Calculated properties

| crystal | case | functional | remark | result |
|---|---|---|---|---|
| isolated neutral H–B atom pair | collision: head-on, energy: CM frame, electronic state: lowest found | scalar-relativistic ωB97M-V | not checked against measurements | r_min at 1 eV 0.780 Å; r_min at 3 eV 0.726 Å; r_min at 10 eV 0.610 Å; r_min at 30 eV 0.4547 Å; r_min at 100 eV 0.2665 Å; r_min at 300 eV 0.1335 Å |
| an isolated pair of neutral Mo and Pt atoms | lowest electronic state found, head-on collision, by centre-of-mass energy | scalar-relativistic Hartree-Fock | not checked against measurements | r_min at 300 eV 0.962 Å; r_min at 1000 eV 0.729 Å; r_min at 3000 eV 0.533 Å |
| an isolated pair of neutral Ne and Os atoms | lowest electronic state found, head-on collision, by centre-of-mass energy | scalar-relativistic Hartree-Fock | not checked against measurements; lacks spin-orbit coupling, which matters here | r_min at 1 eV 2.222 Å; r_min at 3 eV 1.837 Å; r_min at 10 eV 1.513 Å; r_min at 30 eV 1.239 Å; r_min at 100 eV 0.961 Å |
| isolated neutral Te–Bi atom pair | collision: head-on, energy: CM frame, electronic state: lowest found | scalar-relativistic PBE0 | not checked against measurements; lacks spin-orbit coupling, which matters here | r_min at 1 eV 2.114 Å; r_min at 3 eV 2.030 Å; r_min at 10 eV 1.852 Å; r_min at 30 eV 1.614 Å; r_min at 100 eV 1.316 Å |
| isolated neutral Xe–La atom pair | collision: head-on, energy: CM frame, electronic state: lowest found | scalar-relativistic CCSD(T) | not checked against measurements; less sure, as one determinant describes the pair poorly | r_min at 100 eV 1.380 Å; r_min at 300 eV 1.045 Å |
| an isolated pair of neutral Fe and Pt atoms | lowest electronic state found, head-on collision, by centre-of-mass energy | scalar-relativistic ωB97M-V | not checked against measurements | r_min at 300 eV 0.860 Å; r_min at 1000 eV 0.648 Å; r_min at 3000 eV 0.4715 Å |
| isolated neutral Tc–Ir atom pair | collision: head-on, energy: CM frame, electronic state: lowest found | scalar-relativistic MP2 | not checked against measurements; lacks spin-orbit coupling, which matters here; far from CCSD(T), as second order isn't enough | r_min at 10 eV 1.533 Å |
| an isolated pair of neutral O and W atoms | lowest electronic state found, head-on collision, by centre-of-mass energy | scalar-relativistic PBE0 | not checked against measurements | r_min at 300 eV 0.676 Å; r_min at 1000 eV 0.4772 Å; r_min at 3000 eV 0.3248 Å |
| isolated neutral Ti–Sn atom pair | collision: head-on, energy: CM frame, electronic state: lowest found | scalar-relativistic LDA | not checked against measurements | r_min at 1 eV 1.900 Å; r_min at 3 eV 1.810 Å; r_min at 10 eV 1.622 Å; r_min at 30 eV 1.391 Å; r_min at 100 eV 1.108 Å; r_min at 300 eV 0.841 Å |
| isolated neutral O–Ti atom pair | collision: head-on, energy: CM frame, electronic state: lowest found | scalar-relativistic PBE0 | not checked against measurements | r_min at 1000 eV 0.3619 Å; r_min at 3000 eV 0.2231 Å |
| isolated neutral Rb–Lu atom pair | collision: head-on, energy: CM frame, electronic state: lowest found | scalar-relativistic r2SCAN | not checked against measurements | r_min at 1000 eV 0.683 Å; r_min at 3000 eV 0.505 Å |
| isolated neutral S–Tc atom pair | collision: head-on, energy: CM frame, electronic state: lowest found | scalar-relativistic ωB97M-V | not checked against measurements | r_min at 1000 eV 0.541 Å; r_min at 3000 eV 0.3696 Å |
| isolated neutral Cs–La atom pair | collision: head-on, energy: CM frame, electronic state: lowest found | scalar-relativistic PBE0 | not checked against measurements | r_min at 1000 eV 0.752 Å; r_min at 3000 eV 0.538 Å |
| isolated neutral Ne–Hg atom pair | collision: head-on, energy: CM frame, electronic state: lowest found | scalar-relativistic PBE0 | not checked against measurements | r_min at 1 eV 2.194 Å; r_min at 3 eV 1.882 Å; r_min at 10 eV 1.560 Å; r_min at 30 eV 1.290 Å; r_min at 100 eV 1.003 Å; r_min at 300 eV 0.759 Å |
| isolated neutral F–Cl atom pair | collision: head-on, energy: CM frame, electronic state: lowest found | scalar-relativistic ωB97M-V | not checked against measurements | r_min at 1000 eV 0.3509 Å; r_min at 3000 eV 0.2154 Å |
| isolated neutral Ni–La atom pair | collision: head-on, energy: CM frame, electronic state: lowest found | scalar-relativistic PBE0 | not checked against measurements | r_min at 1000 eV 0.634 Å; r_min at 3000 eV 0.4552 Å |
| isolated neutral Ne–Al atom pair | collision: head-on, energy: CM frame, electronic state: lowest found | scalar-relativistic Hartree-Fock | not checked against measurements | r_min at 1 eV 1.989 Å; r_min at 3 eV 1.562 Å; r_min at 10 eV 1.239 Å; r_min at 30 eV 1.008 Å; r_min at 100 eV 0.778 Å; r_min at 300 eV 0.536 Å |
| isolated neutral Rb–Rh atom pair | collision: head-on, energy: CM frame, electronic state: lowest found | scalar-relativistic CCSD(T) | not checked against measurements | r_min at 1 eV 1.886 Å; r_min at 3 eV 1.783 Å; r_min at 10 eV 1.598 Å; r_min at 30 eV 1.386 Å; r_min at 100 eV 1.131 Å; r_min at 300 eV 0.905 Å |
| isolated neutral P–Bi atom pair | collision: head-on, energy: CM frame, electronic state: lowest found | scalar-relativistic r2SCAN | not checked against measurements | r_min at 300 eV 0.853 Å; r_min at 1000 eV 0.608 Å; r_min at 3000 eV 0.4223 Å |
| isolated neutral V–Os atom pair | collision: head-on, energy: CM frame, electronic state: lowest found | scalar-relativistic Hartree-Fock | not checked against measurements; lacks spin-orbit coupling, which matters here | r_min at 10 eV 1.543 Å; r_min at 30 eV 1.298 Å; r_min at 100 eV 1.056 Å |
| isolated neutral W–Pt atom pair | collision: head-on, energy: CM frame, electronic state: lowest found | scalar-relativistic PBE0 | not checked against measurements | r_min at 300 eV 0.998 Å; r_min at 1000 eV 0.769 Å; r_min at 3000 eV 0.584 Å |
| Be–Be pair (neutral atoms, isolated) | collision: head-on, energy: CM frame, electronic state: lowest found | scalar-relativistic ωB97M-V | not checked against measurements | r_min at 1000 eV 0.1266 Å; r_min at 3000 eV 0.0567 Å |
| isolated neutral Cl–Se atom pair | collision: head-on, energy: CM frame, electronic state: lowest found | scalar-relativistic CCSD(T) | not checked against measurements | r_min at 1 eV 1.689 Å; r_min at 3 eV 1.619 Å; r_min at 10 eV 1.470 Å; r_min at 30 eV 1.274 Å; r_min at 100 eV 1.011 Å; r_min at 300 eV 0.748 Å |
| isolated neutral S–Mo atom pair | collision: head-on, energy: CM frame, electronic state: lowest found | scalar-relativistic CCSD(T) | not checked against measurements | r_min at 10 eV 1.469 Å; r_min at 30 eV 1.280 Å; r_min at 100 eV 1.022 Å; r_min at 300 eV 0.786 Å; r_min at 1000 eV 0.538 Å; r_min at 3000 eV 0.3671 Å |
| an isolated pair of neutral Sr and Hg atoms | lowest electronic state found, head-on collision, by centre-of-mass energy | scalar-relativistic PBE0 | not checked against measurements | r_min at 1000 eV 0.724 Å; r_min at 3000 eV 0.526 Å |
| isolated neutral Na–Y atom pair | collision: head-on, energy: CM frame, electronic state: lowest found | scalar-relativistic MP2 | not checked against measurements | r_min at 1 eV 2.555 Å; r_min at 3 eV 2.034 Å; r_min at 10 eV 1.614 Å; r_min at 30 eV 1.291 Å; r_min at 100 eV 0.951 Å; r_min at 300 eV 0.700 Å |
| isolated neutral Cl–Ge atom pair | collision: head-on, energy: CM frame, electronic state: lowest found | scalar-relativistic MP2 | not checked against measurements | r_min at 1 eV 1.629 Å; r_min at 3 eV 1.567 Å; r_min at 10 eV 1.431 Å; r_min at 30 eV 1.238 Å; r_min at 100 eV 0.967 Å; r_min at 300 eV 0.721 Å |
| isolated neutral Sr–Os atom pair | collision: head-on, energy: CM frame, electronic state: lowest found | scalar-relativistic ωB97M-V | not checked against measurements; lacks spin-orbit coupling, which matters here | r_min at 1 eV 2.005 Å; r_min at 3 eV 1.859 Å; r_min at 10 eV 1.639 Å; r_min at 30 eV 1.425 Å; r_min at 100 eV 1.173 Å |
| isolated neutral Be–Zr atom pair | collision: head-on, energy: CM frame, electronic state: lowest found | scalar-relativistic ωB97M-V | not checked against measurements | r_min at 1000 eV 0.3494 Å; r_min at 3000 eV 0.206 Å |
| isolated neutral Na–Mo atom pair | collision: head-on, energy: CM frame, electronic state: lowest found | scalar-relativistic LDA | not checked against measurements | r_min at 1000 eV 0.4878 Å; r_min at 3000 eV 0.3194 Å |
| isolated neutral Ar–Pb atom pair | collision: head-on, energy: CM frame, electronic state: lowest found | scalar-relativistic LDA | not checked against measurements; lacks spin-orbit coupling, which matters here | r_min at 1 eV 2.276 Å; r_min at 3 eV 2.051 Å; r_min at 10 eV 1.757 Å; r_min at 30 eV 1.468 Å; r_min at 100 eV 1.148 Å |
| isolated neutral Mg–Cl atom pair | collision: head-on, energy: CM frame, electronic state: lowest found | scalar-relativistic MP2 | not checked against measurements | r_min at 1 eV 1.630 Å; r_min at 3 eV 1.558 Å; r_min at 10 eV 1.401 Å; r_min at 30 eV 1.171 Å; r_min at 100 eV 0.846 Å; r_min at 300 eV 0.609 Å |